Calculated properties

Formula, Space group, System, Functional, Remark, Result, observed
InGa5Al2Sb8, P1, "neutral Al vacancy (site 1 of 2), 32-atom cell", HSE06, -, calculated largest spacing between adjacent energy levels near the Fermi level 0.262 eV; calculated electronic gap between occupied and empty levels 0.000 eV, -
tetragonal barium molybdate(VI), -, "silicon-for-oxygen substitution (Si_O), 1 out of 16", HSE06, -, calculated largest spacing between adjacent energy levels near the Fermi level 2.512 eV; calculated electronic gap between occupied and empty levels 1.802 eV, "undoped BaMoO4 (scheelite, I41/a): optical gap 4.3 eV (powder, solid-state synthesis at 900 C, crystallite size 154 nm, UV-Vis absorption)"
AlB2N3, P6_3mc, -, sX-LDA, -, calculated largest spacing between adjacent energy levels near the Fermi level 4.965 eV; calculated electronic gap between occupied and empty levels 4.965 eV, -
α-gallia, -, "tellurium-for-gallium substitution (Te_Ga), 1 out of 16", PBEsol, -, calculated largest spacing between adjacent energy levels near the Fermi level 1.597 eV; calculated electronic gap between occupied and empty levels 0.000 eV, "undoped Ga2O3 (α, corundum, R-3c): band gap 5.1 eV"
Pb3CdSn2S6, P-1, -, TPSSh, "doubtful: the k-points may have missed a band edge, or a crossing of bands", calculated largest spacing between adjacent energy levels near the Fermi level 0.698 eV; calculated electronic gap between occupied and empty levels 0.698 eV, -
CuAlTe2, -, "neutral Cu vacancy in a sheet, 36-atom cell", HSEsol, "doubtful: the run may have ended in a false, metastable or unconverged electronic or spin state", calculated largest spacing between adjacent energy levels near the Fermi level 1.211 eV; net μ_spin per cell 1.008 μ_B; largest atomic spin magnetic moment 0.192 μ_B, -
Mg6CdZnO8, Cmmm, "neutral H interstitial, 32-atom cell", HSE06, -, calculated largest spacing between adjacent energy levels near the Fermi level 2.678 eV; calculated electronic gap between occupied and empty levels 0.000 eV, -
InGa3TeSe3, P3m1, "iodine-for-selenium substitution (I_Se) (site 2 of 3), 1 out of 12", r²SCAN+D3(BJ), doubtful, calculated largest spacing between adjacent energy levels near the Fermi level 0.595 eV, -
KBaVF6, P3m1, "neutral fluorine vacancy (Vac_F) (site 1 of 2), 27-atom supercell", optB88-vdW, -, calculated largest spacing between adjacent energy levels near the Fermi level 4.322 eV; calculated electronic gap between occupied and empty levels 0.000 eV, -
Ba3OS2, P-3m1, "neutral oxygen vacancy (V_O), 24-atom supercell", HSE06, "doubtful: the moment doesn't fit the electron count, so bands are partly filled on this k-mesh", calculated largest spacing between adjacent energy levels near the Fermi level 1.642 eV; calculated electronic gap between occupied and empty levels 0.000 eV; net μ_spin per cell 1.5 μ_B; largest atomic spin magnetic moment 0.029 μ_B, -
HP-clinoenstatite magnesium metasilicate, -, "carbon-for-oxygen substitution (C_O) (4-fold site), 8.33% C doping", HSE06, -, calculated largest spacing between adjacent energy levels near the Fermi level 3.214 eV; calculated electronic gap between occupied and empty levels 3.214 eV; net μ_spin per cell 2 μ_B; largest atomic spin magnetic moment 0.969 μ_B, "undoped MgSiO3 (enstatite, Pbca): band gap 8.8 eV (300 K, normal-incidence specular reflectance)"
HfSn2SiO8, Immm, -, ωB97X, -, calculated largest spacing between adjacent energy levels near the Fermi level 9.213 eV; calculated electronic gap between occupied and empty levels 9.213 eV, -